When the neutral cobalt vacancy (next to 9 Co and 3 Zn) in hexagonal ZnCo3 (P-6m2, #187) (36-atom cell) is calculated with r2SCAN, the average displacement of first-nearest-neighbor atoms away from the defect site is -0.041 Å and the largest atomic shift in the host crystal is 0.056 Å.